{"compound": "LaIrAsO", "space_group": "P4/nmm", "method": "HISS+SOC", "near-Fermi-level density of states (DOS, window half-width ≈ 0.2 eV) [states/eV per atom]": 0.248}
{"compound": "SnGe5C2", "space_group": "R3m", "method": "TPSS", "near-Fermi-level density of states (DOS, window half-width ≈ 0.2 eV) [states/eV per atom]": 0.091}
{"compound": "orthorhombic Sn3Ge2", "space_group": "Imm2", "system": "external pressure of 0.5 GPa", "method": "DFT (r2SCAN)", "near-Fermi-level density of states (DOS, window half-width ≈ 0.2 eV) [states/eV per atom]": 0.062}
{"compound": "orthorhombic LaYFe2Ge2Si4", "space_group": "Amm2", "method": "DFT (PBEsol)", "near-Fermi-level density of states (DOS, window half-width ≈ 0.2 eV) [states/eV per atom]": 0.420, "G_Hill [GPa]": 68.61, "VRH Young's modulus [GPa]": 173.2, "Hill-averaged Poisson ratio": 0.262, "longitudinal wave speed cL in a polycrystal [km s⁻¹]": 5.955, "polycrystalline shear wave velocity [km s⁻¹]": 3.382}